First-principles data

According to HSE06 hybrid DFT, NaInSe2 (R-3m) has a calculated smallest direct gap of 2.14 eV.